HSE06 run on ZnCdAl2As2O2 (P21) finished: average distance between Zn and its 3 nearest neighbours = 2.090 Å, average distance between Cd and its 3 nearest neighbours = 2.341 Å